Simulation summary

- H-terminated Si(111) surface, one H atop each top Si atom, after Br substitution of 0.9 H nm⁻², reaction H(surface) + 1/2 Br2(g) → Br(surface) + 1/2 H2(g), 1.15 nm² cell: r2SCAN+rVV10 (remark: this method missed its lab check on metals) mean differential reaction energy over the range from zero to this coverage -1.49 eV
- initially bare amorphous-phase InGaZnO4 with 12.0 × 10¹⁴ S atoms/cm² incorporated in place of O, reaction O(surface) + 1/2 S2(g) → S(surface) + 1/2 O2(g), 1.16 nm² cell: RPBE//r2SCAN+rVV10 (remark: not checked against measurements; a rebuilt layer, which a real surface needn't reach; one patch of a glass that a learned potential made; the slab may be too thin) mean differential reaction energy over the range from zero to this coverage 0.85 eV
- Cl-substituted hydroxylated MgO(111) (13.1 bridging OH/nm² before substitution, 9.8 OH/nm² replaced), reaction OH(surface) + HCl(g) → Cl(surface) + H2O(g), 0.92 nm² cell: HSE06//r2SCAN+rVV10 (remark: not checked against measurements; a rebuilt layer, which a real surface needn't reach; this coverage is unstable against its neighbours, or a lower structure was missed) mean differential reaction energy over the range from zero to this coverage 0.32 eV, mean differential reaction energy over the coverage step from 6.6 per nm² to this coverage 0.63 eV
- initially bare Ni(111), after adsorbing 1.6 H per nm², reaction 1/2 H2(g) → H(surface), 0.62 nm² cell: rev-vdW-DF2//r2SCAN+rVV10 (remark: r2SCAN+rVV10 missed its lab check) mean differential reaction energy over the range from zero to this coverage -0.53 eV